[MACE-MPA-0 (machine-learned potential)] Ni3Pt2CoSi6 (#99), uniaxial [110] strain of +1%, laterally clamped: E(ε) − E(0) = 1.104 meV atom⁻¹, uniaxial stress (+ tensile, − compressive) = 2.770 GPa